DFT results

antiperovskite Co3NPd, In substituting for Pd (In_Pd), 1-in-8 replacement; hybrid DFT (HSE06); DOS within ~0.4 eV of EF 0.242 states/eV per atom; spin polarization near the Fermi level -62.12 %; net μ_spin per cell 45.55 μ_B; largest single-site spin moment (m_max) 2.086 μ_B
GaMg6Zn in I4/mmm; optB88-vdW (remark: doubtful); DOS within ~0.4 eV of EF 0.357 states/eV per atom